First-principles data

We ran rev-vdW-DF2 on the reaction Al(CH3)* → Al* + CH3* on Al/Rh-terminated RhAl(110) precovered with 5.9 P per nm² (1.01 nm² of surface per periodic cell) (remark: this method puts whole depositions too far uphill; the surface itself rearranges) and found that its reaction energy with each species adsorbed separately is 0.11 eV.